Computed values

formula	space group	case	functional	remark	result
BeZn$_3$Se$_4$	I-42m, No. 121	-	r²SCAN+rVV10	-	volume 21 Å³/atom
Cu$_3$RbSe$_2$	P-3m1, No. 164	-	r2SCAN	-	lattice thermal conductivity along a at 300 K by the Boltzmann equation in r2SCAN 1.13 W/(m K); lattice thermal conductivity along b at 300 K by the Boltzmann equation in r2SCAN 1.13 W/(m K); lattice thermal conductivity along c at 300 K by the Boltzmann equation in r2SCAN 0.81 W/(m K); free path beyond which half of the heat is carried at 300 K by the Boltzmann equation in r2SCAN 6.5 nm; mean lattice thermal conductivity with one isotope of each element at 300 K by the Boltzmann equation in r2SCAN 1.03 W/(m K); share of the heat-carrying phonons' scattering that is by four-phonon collisions at 300 K by the Boltzmann equation in r2SCAN 17.8 %
CoSbTe	P2/m	-	r²SCAN+rVV10	-	largest atomic moment 0.53 μB; magnetisation 0.04 T; size of the spin polarisation at Fermi level 48 %; lead of parallel spins over the best other order 9 meV per magnetic atom
Sc$_3$S$_4$	C2/m, No. 12	-	r²SCAN+rVV10	-	formation energy -2.2 eV/atom
chalcopyrite SnMgAs$_2$	I-42d, No. 122	carriers: electrons	HSE06	-	least vertical distance from the electrons' band to the next, near its edge, in HSE06, up to 5 eV 0.76 eV
BeMgGe$_2$As$_4$	I-4, No. 82	-	r2SCAN	-	lattice thermal conductivity in its best direction at 300 K by the Boltzmann equation in r2SCAN 22.83 W/(m K)
PbTl$_3$	P6$_3$/mmc, No. 194	-	r2SCAN	-	density 11.17 g/cm³; energy above competing phases 17 meV/atom; cohesive energy 2.25 eV/atom; states at Fermi level 0.53 per eV per atom
Tl$_8$Cd	I4/mmm, No. 139	-	r2SCAN	-	density 11.12 g/cm³; energy above competing phases 34 meV/atom; cohesive energy 1.93 eV/atom; states at Fermi level 0.54 per eV per atom
Ca$_2$PF	Pmmn, No. 59	-	r2SCAN	-	bulk modulus 60 GPa
MoYN$_3$	C2/c, No. 15	-	r²SCAN+rVV10	-	density-of-states mass of the electrons 3.66 mₑ; density-of-states mass of the holes 1.21 mₑ; electrons' least distance to the next band, among the states near their edge 0.00 eV; electron mass in the lightest direction 1.05 mₑ; electron mass in the heaviest direction 4.51 mₑ; distance from the electrons' edge to the other spin's 0.00 eV
HgRb$_2$GeTe$_4$	I-42m, No. 121	-	r²SCAN+rVV10	-	bulk modulus 21 GPa
CuLaGe$_2$(131) surface	Cmcm, No. 63	-	r2SCAN	-	work function 3.8 eV
AgIn3As2Te2	P-4m2	-	Boltzmann equation in r²SCAN+rVV10	without scattering by electrons	ratio of the best direction's lattice thermal conductivity to the worst's at 300 K by the Boltzmann equation in r2SCAN 2.01; lattice thermal conductivity in its worst direction at 300 K by the Boltzmann equation in r2SCAN 1.30 W/(m K); mean lattice thermal conductivity at 300 K by the Boltzmann equation in r2SCAN 2.17 W/(m K)
Mg$_2$AsN$_3$	Cmc2$_1$, No. 36	temperature: 300, mass of: As, mass: 28.0	Boltzmann equation in r²SCAN, with As's mass set to 28	-	mean lattice thermal conductivity at 300 K by the Boltzmann equation in r2SCAN, with one element's mass changed 46.36 W/(m K); lattice thermal conductivity in its best direction at 300 K by the Boltzmann equation in r2SCAN, with one element's mass changed 52.83 W/(m K); lattice thermal conductivity in its worst direction at 300 K by the Boltzmann equation in r2SCAN, with one element's mass changed 40.54 W/(m K); ratio of the best direction's lattice thermal conductivity to the worst's at 300 K by the Boltzmann equation in r2SCAN, with one element's mass changed 1.30; mean lattice thermal conductivity with one isotope of each element at 300 K by the Boltzmann equation in r2SCAN, with one element's mass changed 48.58 W/(m K); mean width of the phonons, as a share of their frequency, at 300 K by the Boltzmann equation in r2SCAN, with one element's mass changed 0.58 %
MoScO$_4$	P-1, No. 2	-	r2SCAN	-	density 4.95 g/cm³; energy above competing phases 51 meV/atom; cohesive energy 6.31 eV/atom
anti-ThCr2Si2-type BiEr$_2$O$_2$	-	-	r2SCAN	-	bulk modulus 81 GPa